DFT results

- rhombohedral BTO, C-for-O substitution (C_O): r2SCAN with HSE06 band edges (remark: a further charge may be stable) most positive stable charge 6 e, lowest stable net charge -2 e
- GaRhZr (P-62m), crystal structure from r2SCAN: r2SCAN + Boltzmann transport with a constant mean free path (remark: not checked against measurements) [ρ(B) − ρ(0)]/ρ(0) (orbital, B ⊥ J, mean of three axes, Bλ = 100 T nm) 1.5 %, [ρ(B) − ρ(0)]/ρ(0) (orbital, B ⊥ J, mean of three axes, Bλ = 1000 T nm) 43 %, orbital Δρ/ρ (B ∥ I, three-axis average, Bℓ = 100 T nm) 0.52 %, orbital Δρ/ρ (B ∥ I, three-axis average, Bℓ = 1000 T nm) 13 %
- perovskite SrHfO3:Ga,Ta (1 Ga_Hf + 1 Ta_Hf per 8 f.u.), stress-free P-1 structure, most stable ordering found, pseudocubic frame with a ≤ b ≤ c: PBEsol on r2SCAN+rVV10 geometries (remark: this method missed its lab check) electronic contribution to the permittivity along a 4.50, clamped-ion permittivity along the b axis 4.51, ε_∞ along c 4.49
- Au2Ga2In (P6_3/mmc), crystal structure from r2SCAN: LAK + Boltzmann transport with a constant mean free path (remark: the same calculation in r2SCAN missed its lab check) Hall carrier concentration n_H at 295 K (from the magnitude of the mean R_H) 10.9 ×10²² cm⁻³, μ_H/λ at 295 K (mean free path λ in nm) 0.457 cm²/Vs
- a-InGaO (In:Ga = 3:1), O atom (bonded to 4 In; 2.44 Å from the defect) at interstitial H (charge -1; as a hydroxyl; nearest metals In at 2.6 Å, Ga at 2.6 Å, In at 2.8 Å, In at 2.8 Å and In at 3.1 Å): HSE06 on r2SCAN geometries (remark: such values missed their lab check; a learned potential made the glass; it may ionize in a larger cell; metals trap two of the electrons, and in HSE06 such forms are almost never as stable as charge +1; includes a lasting rearrangement of the glass) C_Q (e²qQ/h) of ¹⁷O 2.83 MHz
- clean monoclinic ZrO2(-111) surface, surface Zr atom (bonded to 6 O, and to N of the adsorbate; 1.3 Å below the adsorbate-free surface's top heavy atom; one of 2 alike) beside reacted SiMe3(NHSiMe3) (split into C3H9Si (on O) and C3H10NSi (on Zr)), adsorbed at an areal density of 0.75/nm²: HSE06 ΔSCF on r2SCAN+rVV10 geometries (remark: its lab check passed, but had no case like this; other products may be lower; less sure for a transition metal in a compound) zirconium 3d5/2 core-electron binding energy shift (ΔCEBE) from the same level in the substrate -0.06 eV
- adsorbed F on the (2×1)-reconstructed Si(100) surface with each dimer atom capped by one Cl, areal density of adsorbates: 0.85 nm⁻²: r2SCAN+rVV10 (remark: a bond of the surface opens) total Bader charge summed over the adsorbate atoms, net of nuclear charge -0.89 e, vacuum energy level shift on adsorption -0.05 eV, magnitude of the net Hirshfeld spin moment on the adsorbate 0.00 μB
- the gas-phase dissociation MoO2F → MoOF + O: ωB97M-V//ωB97X-D3(BJ) (remark: not checked against measurements) D_0 6.09 eV